Simulation summary

Formula & Space group & System & Theory & Remark & Result & measured \\
\hline
wurtzite SiGe & P6$_{3}$mc & - & r²SCAN & - & E$_{form}$ 0.04 eV atom⁻¹ & - \\
Ga2AlAs3 & P3m1 & - & HSE06 & - & calculated minimum direct energy gap 1.340 eV & - \\
zinc-blende gallium mononitride & - & at a pressure of 4 GPa & PBE+D3(BJ) & - & calculated band-gap energy 1.72 eV & GaN (zincblende, F-43m) at ambient pressure: band gap 3.23 eV (direct, modulated photoreflectance) \\
tetragonal NbF$_{5}$ (niobium(V) fluoride) & I4/m & cell parameters taken from BiF$_{5}$ & HSE06@PBE & - & calculated minimum direct energy gap 7.162 eV & - \\
cubic caesium silver bismuth bromide & - & -2.4% isotropic strain within the (001) plane & PET-MAD-S 1.6 (machine-learned potential) & - & E$_{strain}$ 6.437 meV per atom; ⟨σ$_{∥}$⟩ (tension positive) -1.287 GPa & - \\
MgZnO2 & P4/mmm & +1% uniaxial strain along [100] & PET-OMAD-S (machine-learned potential) & - & frequency of the lowest Γ-point optical mode (negative values denote imaginary frequencies) 188.4 cm^-1 & - \\
Sn$_{2}$GeSe$_{6}$ & - & 2D slab & LDA & - & ionization potential (IP) 5.97 eV & - \\
orthorhombic Na$_{2}$GeO$_{2}$ & P2$_{1}$2$_{1}$2$_{1}$ & - & SevenNet-l3i5+D3(BJ) (machine-learned potential) & - & volume 14.6 Å³ per atom & - \\
monoclinic Na$_{2}$PbO$_{2}$ (sodium plumbite) & C2/c & - & revPBE & doubtful: it includes the strain energy of another functional's geometry & E$_{form}$ -1.08 eV atom⁻¹ & - \\
hexagonal MoReS$_{2}$Te$_{2}$ & P$\bar{6}$m2 & - & PBE & doubtful: it includes the strain energy of another functional's geometry & E$_{form}$ -0.22 eV atom⁻¹ & - \\
trigonal BaSr$_{2}$Ti$_{2}$SnO$_{9}$ & P3m1 & +3% biaxial strain parallel to (11$\bar{2}$0), zero out-of-plane strain & PBE & - & average nearest-neighbour interatomic distance 2.110 Å; smallest first-neighbour distance of barium 2.840 Å; maximum first-shell bond length around barium 3.138 Å & - \\
monoclinic CdHg$_{5}$Te$_{6}$ & C2 & - & PBE & - & calculated minimum direct energy gap 0.658 eV & - \\
ZrSi2 & Cmcm & -1% biaxial strain in the (001) plane & PBEsol & - & maximum first-shell bond length around silicon 2.922 Å; out-of-plane strain ε$_{⊥}$ for the (001) orientation 0.581 % & - \\
SrPbTi2O6 & P4/mmm & -3% biaxial strain in the (001) plane & vdW-DF-cx & - & calculated band-gap energy 1.80 eV & Pb0.5Sr0.5TiO3 (alloy): optical gap 3.55 eV (film) \\
Fe4Co3Ni & Im-3m & - & MEAM (force field) & - & bulk modulus 211 GPa & - \\
orthorhombic SnGeO$_{4}$ & Cmmm & +2% biaxial strain parallel to (001), zero out-of-plane strain & rigid-ion Morse (force field) & - & frequency of the lowest Γ-point optical mode (negative values denote imaginary frequencies) 155.6 cm^-1 & - \\